r²SCAN+rVV10 predicts that F24Mg23N7NaO (P4mm, #99) has a ΔE_f of -2.90 eV atom⁻¹. r²SCAN predicts that CaLaAlTiO6 (R3) has a mass density of 5.24 g/cc, an energy above the lowest-energy combination of other phases of 8 meV atom⁻¹ and an energy of cohesion of 6.66 eV atom⁻¹. r²SCAN gives LaFe3Pt2 intermetallic (P6/mmm, #191) a net spin moment of 0.00 Bohr magnetons per atom. r²SCAN, with faces that a learned potential relaxed and DFT didn't gives Hf6NSb2 (P21212, #18) a nanoparticle formation energy ΔE_f at a size of 5 nm, using slab models relaxed only with a machine-learned interatomic potential of -0.451 eV atom⁻¹.